Q: What does rev-vdW-DF2 give for Sc(MeCp)3 adsorbed on Al/Sc-terminated Al3Sc(111) precovered with 6.9 CH3 per nm² (slab area 2.03 × 10⁻¹⁴ cm² per cell)?
A: The longest Sc-C bond length in the adsorbate is 2.69 Å and the maximum C–C bond distance in the adsorbate is 1.50 Å.